We ran PBEsol on r2SCAN geometries on the mean line of the regular O atoms 3 to 5.5 Å from the metal in the monoclinic HfO2(010) in a stack of monoclinic HfO2(010) between Pt(111) electrodes (remark: one small model of the interface) and found that its σ of the initial-state O 1s core-level shifts over atoms is 0.23 eV.
When the 102 O atoms in amorphous indium gallium zinc oxide with an atomic ratio of In:Ga:Zn = 3:2:1 (quenched sample no. 2, free of defects) is calculated with r2SCAN (remark: not checked against measurements; a learned potential made the glass), the rms deviation of per-atom initial-state O 1s shifts from their mean is 0.40 eV, the minimum initial-state ΔBE(O 1s) referenced to the average BE is -0.88 eV and the maximum initial-state O 1s binding-energy shift relative to the mean over these atoms is 0.97 eV.
We ran r2SCAN on the 102 O atoms in amorphous indium gallium zinc oxide with an atomic ratio of In:Ga:Zn = 1:4:1 (quenched sample no. 2, free of defects) (remark: not checked against measurements; a learned potential made the glass) and found that its rms deviation of per-atom initial-state O 1s shifts from their mean is 0.39 eV, its minimum initial-state ΔBE(O 1s) referenced to the average BE is -0.94 eV and its maximum initial-state O 1s binding-energy shift relative to the mean over these atoms is 1.29 eV.
When the mean line of the regular O atoms inside the amorphous SiO2 in a stack of amorphous ZrO2/amorphous SiO2 heterostructure is calculated with PBEsol on HSE06 geometries (remark: one small model of the interface), the σ of the initial-state O 1s core-level shifts over atoms is 0.18 eV.
We ran r2SCAN on the 90 O atoms in amorphous indium gallium zinc oxide with an atomic ratio of In:Ga:Zn = 2:1:3 (quenched sample no. 2, free of defects) (remark: not checked against measurements; a learned potential made the glass) and found that its rms deviation of per-atom initial-state O 1s shifts from their mean is 0.35 eV, its minimum initial-state ΔBE(O 1s) referenced to the average BE is -0.84 eV and its maximum initial-state O 1s binding-energy shift relative to the mean over these atoms is 0.79 eV.
When the 84 O atoms in amorphous indium gallium zinc oxide with an atomic ratio of In:Ga:Zn = 1:1:4 (quenched sample no. 1, free of defects) is calculated with r2SCAN (remark: not checked against measurements; a learned potential made the glass), the rms deviation of per-atom initial-state O 1s shifts from their mean is 0.31 eV, the minimum initial-state ΔBE(O 1s) referenced to the average BE is -0.95 eV and the maximum initial-state O 1s binding-energy shift relative to the mean over these atoms is 0.80 eV.
We ran r2SCAN on the 99 O atoms in amorphous indium gallium zinc oxide with an atomic ratio of In:Ga:Zn = 1:2:1 (quenched sample no. 4, free of defects) (remark: not checked against measurements; a learned potential made the glass) and found that its rms deviation of per-atom initial-state O 1s shifts from their mean is 0.37 eV, its minimum initial-state ΔBE(O 1s) referenced to the average BE is -0.87 eV and its maximum initial-state O 1s binding-energy shift relative to the mean over these atoms is 0.71 eV.
We ran PBEsol on HSE06 geometries on the mean line of the regular O atoms inside the amorphous HfO2 in a stack of La-doped HfO2/SiO2 on Si(001) (remark: one small model of the interface) and found that its σ of the initial-state O 1s core-level shifts over atoms is 0.27 eV.